First-principles data

When Me-amd* + SiH₃* formation from SiH₃N(C(CH₃)(NCH₃))(CH₃)* on (110)-oriented, Ru/Si-terminated RuSi in its CsCl-type phase (Me-amd: N,N'-dimethylacetamidinate) is calculated with rev-vdW-DF2 (remark: not checked against measurements), the ΔE of reaction with adsorbates at infinite separation is -0.19 eV.